Simulation summary

Q: What does DD-PBE0 on HSE06 geometries give for Zr on C's site in C [Fd-3m] (charge -1, spin 1/2, about D2d symmetry)?
A: The net spin on all the C atoms is 0.53 electrons and the net spin on all the Zr atoms is 0.47 electrons.